At the M06-HF level, rhombohedral TlInO₂ [#166] shows a calculated bandgap energy of 7.4 eV.
At the r²SCAN level, monoclinic Mg₂ZnC₃N₆ [#12] (at a pressure of 4 GPa) shows a lattice parameter a of 5.543 Å, a lattice parameter b of 9.601 Å, a c lattice constant of 5.027 Å, a ρ of 3.119 g/cm3, a mean nearest-neighbour (NN) spacing of 1.455 Å and a minimum first-shell coordination distance d_min of N of 1.221 Å.
At the PBEsol level, wurtzite-derived Zn₃MoN₄ (ε_biax = -2% in the (001) plane) (remark: without LO-TO splitting) shows a highest Γ-point phonon frequency of 849 1/cm.
At the TASK level, rhombohedral ordered Sr₀.₅Ca₀.₅S [#166] shows a harmonic mean of the directional hole effective masses of 0.619 m₀.
According to MACE-MPA-0 (machine-learned potential), cubic VMnGa₂ [#216] (in the VMnAl₂ lattice) (remark: without LO-TO splitting) has a highest Γ-point phonon frequency of 248 1/cm.
According to BEEF-vdW, orthorhombic TaTiMo₂P₄ [#38] has an average volume per atom of 15 A^3/atom.
According to HSE06, Sr2ZnTe2F2 [P-4m2] (+2.4% biaxial strain in the (100) plane) has a calculated min. direct gap of 2.319 eV.
At the PBEsol level, tetragonal PdAuZn [#107] (+2.25% biaxial strain in (001), no Poisson relaxation) shows a calculated bandgap energy of 0.0 eV.